bare W(110), tetrakis(dimethylamido)hafnium adsorbed on a full inhibitor layer of butylphosphonic acid (bound by BuPO3H2 → PC4H10O3* + ½ H2; 5.4 per nm²), 1.48 nm² cell by transition-state theory on optB88-vdW//r²SCAN+rVV10 (remark: not checked against measurements; with estimated vibrations) -> 150 °C rate constant for desorption as the intact molecule, as log10(k/s⁻¹) 8.8, 250 °C rate constant for desorption as the intact molecule, as log10(k/s⁻¹) 10.8, 350 °C rate constant for desorption as the intact molecule, as log10(k/s⁻¹) 12.1
2H-MoSe2 (P63/mmc) with N on 6.25% of the Se sites (2.0×10²¹ cm⁻³), bulk layered crystal, periodic array of neutral dopants, at the undoped r2SCAN+rVV10 lattice, no spin-orbit coupling by TASK on r²SCAN+rVV10 geometries (remark: not checked against measurements; its carriers are neither clearly free nor bound; the valence band edge is ill-defined) -> shift caused by doping in the lowest of the levels split from the top of the valence band -0.348 eV, weight of the lowest split VBM level in the spectral function 58 %, change in energy with doping of the next-to-lowest level arising from valence band edge splitting 1.131 eV, spectral weight carried by the second-lowest component of the split valence band maximum 29 %
a-SiO$_2$ with an OH site density of 4.1 sites/nm², reaction O-[C3H9Si]* + Zr(NMe2)4 → O-Zr(NMe2)3* + [C3H9Si]NMe2 (Zr(NMe2)4 = tetrakis(dimethylamido)zirconium) at a full inhibitor layer of (dimethylamino)trimethylsilane (bound by SiMe3(NMe2) + H* → SiC3H9* + C2H7N; 2.8 per nm²), less one molecule per cell,, 1.45 nm² surface unit cell, gas-phase pressure of 10 Pa by transition-state theory on rev-vdW-DF2//r²SCAN+rVV10 (remark: not checked against measurements; one patch of a glass that a learned potential made; the slab has a lower form; with estimated vibrations) -> log10 of the net rate per site in s⁻¹ at 150 °C, ignoring competing reactions -27.1, log10 of the net rate per site in s⁻¹ at 250 °C, ignoring competing reactions -22.9, log10 of the net rate per site in s⁻¹ at 350 °C, ignoring competing reactions -20.1
underdense amorphous InGaZnO$_4$ of density 4.75 g/cm³, O atom (neighbours Ga at 1.87 Å (which has 4 O), In at 2.15 Å (5 O), In at 2.26 Å (5 O), In at 2.27 Å (5 O); 2.49 Å from the defect) at interstitial H (charge -1; as H on metal; nearest metals In at 1.9 Å, In at 2.1 Å, In at 2.8 Å, In at 2.8 Å and Zn at 2.9 Å) by HSE06 ΔSCF on r²SCAN geometries (remark: not checked against measurements; a learned potential made the glass; the structure isn't a minimum in HSE06; usually not the lowest form at this charge; without the cell's charged background, about 0.2 eV higher per unit of positive charge) -> oxygen 1s core-level binding energy minus its mean value in the film without defects 0.03 eV
Hf on Mo's site beside a vacancy of S in free-standing monolayer 2H-MoS2 by HSE06 (remark: such sites, shapes and spins missed their lab check) -> Bader net charge on hafnium in charge state -1 1.92 e, net spin polarization N_↑ − N_↓ in the -2 charge state 0.0 μ_B, nearest-neighbour Hf–S distance in charge state -2 2.48 Å, Bader net charge on hafnium in charge state -2 1.90 e
c-Si, Cd$_{\mathrm{Si}}$ center, charge +1, spin 3/2, about Td symmetry, nucleus: Si with 4 Si at 2.35 Å, 7.72 Å from the atom with the most spin, mean of 12 alike by DD-PBE0 on HSE06 geometries (remark: the isotropic part lacks core polarization) -> ²⁹Si isotropic hyperfine coupling constant -1.47 MHz, ²⁹Si anisotropic hyperfine parameter b (with A∥ = a + 2b) -0.80 MHz
organosilicate glass (SiCOH) with CH2 as a quarter of its bridges (modelled as Si32C16O48H32), one CO2 molecule, at one cell's bottleneck, in a ring of 9 Si, 1 C and 8 O atoms, centred 2.24 Å from the nearest atom of the undisturbed glass, closest contact O to H 2.08 Å by transition-state theory on r²SCAN+rVV10 (remark: not checked against measurements; the glass is a bond-switching model; a lower path may be missing; uncertain by an order of magnitude or more; a real film may be far more permeable) -> log₁₀[P/(mol m⁻¹ s⁻¹ Pa⁻¹)] (that cell, dilute gas, 200 °C) -25.1, log₁₀[P/(mol m⁻¹ s⁻¹ Pa⁻¹)] (that cell, dilute gas, 400 °C) -22.2
monoclinic HfO$_2$, V$_{\mathrm{O}}$ center, 4-coordinate O site, mean O–Hf bond length 2.20 Å, spin-only moments 0 μB (charge 0) and 1 μB (charge -1) by DD-r²SCAN -> E(0/−) - E$_{VBM}$ 5.82 eV, E$_{CBM}$ - E(0/−) 0.76 eV
beta-MoB [No. 63], at the r2SCAN equilibrium geometry, lattice constants ordered c < a < b by PBEsol + Boltzmann transport with a constant mean free path (remark: not checked against measurements) -> transverse orbital magnetoresistance Δρ/ρ at Bλ = 100 T nm (averaged over three axes) 0.84 %, transverse orbital magnetoresistance Δρ/ρ at Bλ = 1000 T nm (averaged over three axes) 24 %, longitudinal orbital magnetoresistance Δρ/ρ at Bℓ = 100 T nm, averaged over three axes 0.47 %, longitudinal orbital magnetoresistance Δρ/ρ at Bℓ = 1000 T nm, averaged over three axes 15 %
Cl adatom on free-standing monolayer 2H-WS$_2$ by r²SCAN+rVV10 (remark: not checked against measurements) -> ΔH$_f$(q = 0) vs Cl$_2$ gas 0.49 eV
La-doped wurtzite GaN with La on 8.33% of cation sites, (0001) thin film under +3% biaxial strain, one quasirandom Ga$_{44}$La$_4$N$_{48}$ supercell, monodomain state by PBEsol (remark: the same calculation in r2SCAN+rVV10 missed its lab check) -> effective thin-film piezoelectric coefficient d$_{33}$,f (substrate-clamped, along the surface normal) 4.68 pm/V
N_O defect in a-In-Ga-Zn-O with a cation ratio of In:Ga:Zn = 4:1:1, O site, original bond lengths Ga–O 1.98 Å, Zn–O 2.05 Å, In–O 2.11 and 2.21 Å, E$_F$ at the CBM, referenced to ½N$_2$ and ½O$_2$ by HSE06 (relaxed in HSE06) (remark: a learned potential made the glass; not checked against measurements, and a related check on crystals missed; one site in one model; may include the glass's own relaxation; includes a lasting rearrangement of the glass) -> formation energy of the defect in the +1 charge state 5.07 eV
amorphous indium gallium zinc oxide with an atomic ratio of In:Ga:Zn = 5:1:6, In atom (neighbours O at 2.09, 2.14, 2.16, 2.22 and 2.24 Å; nearest metal In at 3.30 Å; 4.43 Å from the defect) at an O vacancy (charge +1; the missing O was bonded to 1 In, 1 Ga and 1 Zn; nearest metals Zn at 1.7 Å, Ga at 1.9 Å, In at 2.7 Å, Zn at 3.3 Å and Zn at 3.3 Å) by LAK on r²SCAN geometries (remark: not checked against measurements; a learned potential made the glass; it may ionize in a larger cell; the isotropic part lacks core polarization; this form is never the stable one in HSE06) -> ¹¹⁵In Fermi contact hyperfine coupling 76.0 MHz, smallest-magnitude eigenvalue of the In-115 hyperfine matrix 75.0 MHz, ¹¹⁵In hyperfine coupling tensor principal component (intermediate in magnitude) 75.0 MHz, ¹¹⁵In A-tensor principal value (largest by absolute value) 79.0 MHz
added aluminum atom in borosilicate glass with B:Si = 4:15, charge state +1, averaged over the lowest-energy site in each cell by r2SCAN (remark: this method missed its lab check; the glass is a bond-switching model) -> d$_{NN}$ of Al 1.69 Å
CHCCHCHCCH* dissociation to CHCCHCHCC* + H* at the (111) surface of molybdenum by harmonic transition-state theory on optB88-vdW//rev-vdW-DF2 (remark: the same calculation in rev-vdW-DF2 missed its lab check on barriers) -> decadic logarithm of the forward rate coefficient in s⁻¹ at 200 °C 8.0, decadic logarithm of the forward rate coefficient in s⁻¹ at 300 °C 8.9, decadic logarithm of the forward rate coefficient in s⁻¹ at 400 °C 9.6, common logarithm of the rate constant of the back reaction in s⁻¹ per site, at 300 °C and unit coverages 5.5, log10 γ at 300 °C, γ = reaction probability per gas-surface collision 0.0
stepped (000-1) surface of 4H-SiC (bilayer step height), all other surface sites capped by H, reaction PH3(g) → PH2* + H* (dissociative adsorption; PH2 goes to the Si atom and H to the C atom) at an atom of a step's edge and a top atom bonded to it (bare Si and bare C), periodic surface cell, 2.62 nm² by r²SCAN+rVV10 -> ZPE shift of the forward reaction barrier, from the adsorbed state -0.11 eV, ZPE correction to the apparent activation barrier, measured from the separated reactants -0.01 eV, ZPE(adsorbed state before reaction) − ZPE(separated reactants) 0.10 eV, zero-point energy correction to the reaction energy from the separated reactants to the product 0.14 eV